DFT results

harmonic transition-state theory on r2SCAN+rVV10//rev-vdW-DF2 gives the reaction Ru(C6H6)(chd)* → Ru(cyclo[CH2CHCHCHCHCH])(C6H6)* + H* on Ru(10-15) precovered with 5.9 O per nm² (1.69 nm² cell, chd: 1,3-cyclohexadiene) (remark: the same calculation in rev-vdW-DF2 missed its lab check on clean surfaces' barriers; the barrier may be far too high, as the path may not begin at the reactant's lowest pose; the layer rearranges into a higher form than its reference, and a lower one may exist; the search may have missed a lower arrangement of the layer; the barrier may be too low, as DFT didn't follow the whole path; may be too fast, as any rise to the separated fragments isn't counted) a log10 of the reaction probability per collision from the gas (300 °C, if the layer doesn't block it) of 0.0.